{"compound": "rhombohedral Sc4Ir3", "space_group": "R-3m", "system": "-0.5% axial strain in the [11-20] direction", "method": "PET-OMat-S (machine-learned potential)", "energy relative to the unstrained structure [meV per atom]": 0.147, "σ_uniaxial (tensile > 0) [GPa]": -0.522}
{"compound": "Sc2O3", "space_group": "C2/m", "system": "+2.4% shear strain between [001] and [010]", "method": "PET-OMAD-S (machine-learned potential)", "energy relative to the unstrained structure [meV per atom]": 1.450, "shear stress component [GPa]": 1.640}